crystal	system	theory	remark	result
substrate-free HfO2 film with a thickness of 8 cation layers, cut parallel to the (011) plane of the polar Pca21 crystal	bulk polarization along c, 1×2 supercell, OH⁻ on the positive termination and H⁺ on the negative one, each at a coverage of 1 per 74 Å² cell	LDA on r2SCAN+rVV10 geometries	not checked against measurements; includes the effect of the field from its faces' net charge	slab energy in excess of the bulk crystal and free H2O at 0 K, divided by the total area of both surfaces 1.623 J/m^2; E_rel w.r.t. monoclinic P21/c bulk and H2O(g) at 0 K 518.7 meV per cation
OH-terminated SiO2(101) (α-cristobalite, single silanols, 4.9 OH nm⁻²)	etch step (*O)3SiCl + HF(g) + H2O(g) → (*O)2SiClF + *OH + H2O(g) (HF breaking the Si-O back bond, with H2O as the proton's relay), 1.63 nm² surface cell	rev-vdW-DF2//r2SCAN+rVV10	r2SCAN+rVV10 missed its lab check on barriers; a better way to the gas may need less; a higher saddle may lie on the way; a lower path may exist	effective barrier (largest energy rise from an earlier to a later state along the pathway, including desorption) 1.62 eV
AlN(0001) with three NH2 and one NH3 per four surface Al atoms	bis(acetylacetonato)dicarbonylruthenium adsorbed, 10 Pa gas pressure, 1.00 nm² cell	transition-state theory on HSE06-D3(BJ)//r2SCAN+rVV10	not checked against measurements; crowded by its periodic images; the polar slab has an unscreened field	log10 of the equilibrium site occupancy (fraction of sites) by the intact molecule at 250 °C, neglecting reactions -8.5
lone Au adatom on Au(111) strained biaxially by −1.5%	-	r2SCAN+rVV10	this method missed its lab check on metal adatoms	energy of adsorption from the free atom (negative for stable adsorption) -2.866 eV
gas-phase reaction RhCp(C4H6) → Rh(C4H6) + Cp	C4H6: butadiene	r2SCAN-D4//PBE0-D3(BJ)	not checked against measurements	BDE at 298 K 433.0 kJ/mol
amorphous In2O3	O atom (bonded to 4 In; 2.95 Å from the defect) (the higher in coupling of 2 such) at interstitial H (charge -1; as H on metal; nearest metals In at 1.8 Å, In at 1.9 Å, In at 2.8 Å, In at 2.9 Å and In at 3.5 Å)	r²SCAN	such values missed their lab check; a learned potential made the glass; usually not the lowest form at this charge	C_Q(¹⁷O) -1.71 MHz; quadrupolar asymmetry parameter η_Q 0.70
gallium zinc oxide (amorphous, 5 Ga per 1 Zn)	O atom (bonded to 3 Ga; 3.62 Å from the defect) at an O vacancy (charge +2; the missing O was bonded to 4 Ga; nearest metals Ga at 1.9 Å, Ga at 2.1 Å, Ga at 2.2 Å, Ga at 2.4 Å and Ga at 3.6 Å)	r²SCAN	not checked against measurements; a learned potential made the glass; without the cell's charged background, about 0.2 eV higher per unit of positive charge; with the core hole its sign may differ	initial-state O 1s binding energy relative to the average for oxygen in the defect-free film 0.41 eV; O 1s binding energy shift in the initial-state approximation, relative to the same atom without the defect 0.02 eV
diamond cubic silicon	N at an interstitial site adjacent to substitutional Se, charge +1, atom: N with 3 Si at 1.71 to 1.76 Å, part of the defect	r2SCAN ΔSCF	such values missed their lab check; one k-point can split like atoms by about 0.3 eV	N 1s core-level shift with respect to N_Si in the -1 charge state -0.17 eV; N 1s initial-state CLS vs. N_Si (q = -1) -0.48 eV; final-state component of the N 1s CLS (vs. N_Si with q = -1) 0.31 eV
gaseous ZrCpCl3	10 Pa in a N2 background of 100 Pa	unimolecular rate theory on CCSD(T)//PBE0-D3(BJ)	the same calculation in ωB97M-V missed its lab check on main-group rates	log k upper limit (base 10, k in s⁻¹) for total one-step unimolecular decomposition at 100 °C -39.5; log k upper limit (base 10, k in s⁻¹) for total one-step unimolecular decomposition at 200 °C -27.1; log k upper limit (base 10, k in s⁻¹) for total one-step unimolecular decomposition at 300 °C -19.1; log k upper limit (base 10, k in s⁻¹) for total one-step unimolecular decomposition at 400 °C -13.4; minimum possible temperature for the overall single-step unimolecular decomposition rate to reach 0.01 s⁻¹ 775 °C
indium zinc oxide (amorphous, 1 In per 1 Zn)	In atom (bonded to 5 O at 2.05 to 2.25 Å), pristine, quenched model 4	r2SCAN with semicore states	such values missed their lab check, which had only other elements; a learned potential made the glass	nuclear quadrupole interaction constant C_Q(¹¹⁵In) 149 MHz
polar Pca2₁ phase of ZrO2 with 18.8 cat.% Bi and compensating vacancies on 4.69% of O sites	σ = 0, single SQS configuration, Zr26Bi6O61	GGA-PBEsol	not checked against measurements; a more distorted form of the stress-free polar phase is lower; uncertain, as one strain is very soft	B_H 148 GPa; Hill average of the shear modulus, μ_H 54 GPa
Te-substituted anatase TiO2 (1 Te on Ti sites per 16 formula units)	stress-free, space group C2, the ideal anatase cell's axes a ≤ b, single domain at 0 K and fixed strain	r2SCAN+rVV10 with PBEsol's Born charges and ε∞	this method missed its lab check; functionals give different space groups; the gap is narrow, which makes responses unsure	lowest principal static dielectric constant 37.0; second-largest eigenvalue of the total (electronic + ionic) dielectric tensor 69.6; largest principal component of the total (electronic + ionic) static dielectric tensor 88.3